Calculated properties

We ran HSE06 ΔSCF on r2SCAN+rVV10 geometries on a surface Hf atom (bonded to 6 O, and to F of the adsorbate; 3.7 Å below the adsorbate-free surface's top heavy atom) beside intact adsorbed WF6 on HfO2 (amorphous, 6.7 surface F per nm²) (surface coverage 0.84 nm⁻²) (remark: its lab check passed, but had no case like this; one small patch, and a learned potential made the glass; the surface is metastable, as it has a lower form; a bond of the surface opens; less sure for a transition metal in a compound) and found that its Hf 4f7/2 chemical shift referenced to the substrate's own Hf 4f7/2 line is 0.36 eV.